1. α-cristobalite SiO2(101) with 4.9 single silanols per nm², band of the Si-O stretch of OH bonded to Si (mixed with the motion of the slab's own bonds; the higher in wavenumber of 2 such; one mode per cell) at the reacting site before the step Al-O-H* + HfCl4 → Al-O-HfCl3* + HCl (earlier: AlMe3 monomer binds at O-H and loses Me as CH4, then H2O replaces the grafted group's Me with OH, releasing CH4 (twice)), 1.6 nm² cell: PBEsol (remark: not checked against measurements) absolute IR intensity A per cell (E-field perpendicular to the surface) 19 km/mol
2. otherwise bare Si(001)-2×1, band of the wag of SiH2 bonded to two Ge (one mode per cell) at the reacting site before the step SiH2* → SiH* + H* (bridging neighbouring atoms of two dimers in one row (Ge and Ge)), 2.4 nm² cell: rev-vdW-DF2 (remark: not checked against measurements) absolute IR intensity A per cell (E-field perpendicular to the surface) 0.0 km/mol
3. β-Si3N4(0001) with NH2 and NH coverages of 6.0 and 6.0 nm⁻², band of the antisymmetric deformation of CH3 bonded to N (mixed with the antisymmetric deformation of CH3 bonded to C; 2 modes per cell) at the reacting site after the step N-Hf(NH2)(NEtMe)2* + NH3 → N-Hf(NH2)2(NEtMe)* + HNEtMe (earlier: Hf(NEtMe)4 binds at N-H and loses NEtMe as HNEtMe, then NH3 replaces the grafted group's NEtMe with NH2, releasing HNEtMe), 1.5 nm² cell: PBEsol (remark: not checked against measurements; the product may have lower forms; rough, from few k-points) integrated IR absorption intensity per cell, summed over both in-plane polarisations 3.1 km/mol